pristine Ru(0001) slab, band of the antisymmetric Ru-N stretch of NH bonded to three Ru (2 modes per cell) at the reacting site after the step NH2* → NH* + H* (earlier: NH2 is adsorbed alone), simulation cell of 1.0 nm² / r²SCAN+rVV10 (remark: such values missed their lab check in r2SCAN+rVV10; the product may have lower forms) / minimum harmonic wavenumber among the band's modes 463 1/cm / harmonic wave number of the uppermost mode in the band 469 1/cm